Simulation summary

[r2SCAN+rVV10] a shorted capacitor of wurtzite Al0.67Sc0.33N (0001) between Ti-ended TiN(111) electrodes, 8 cation planes thick, ordered alloy with zigzag chains of the rarer cation, rock-salt TiN strained to fit the film, abrupt single-domain model, with 1 N removed and 1 O added for each outermost cation at its top interface, polarized away from the top interface, planes counted from the interface that the polarization points away from (remark: not checked against measurements; the electrode is strained by up to 5.6%): plane-resolved DOS at E = EF in cation plane no. 7 = 0.0059 per eV per cation, plane-resolved DOS at E = EF in cation plane no. 8 = 0.021 per eV per cation